- Ta in Im-3m, randomly placed Ru atoms on Ta sites, defect-to-lattice-site ratio 6.0:100: LDA on PBEsol geometries density of states at the Fermi level 1.1 states/(eV atom)
- RuAl in Pm-3m, randomly placed Si atoms on Al sites, 6.1 defects per 100 lattice sites, i.e. 12% of the Al sublattice: r2SCAN on PBEsol geometries density of states at the Fermi level 0.69 states/(eV atom)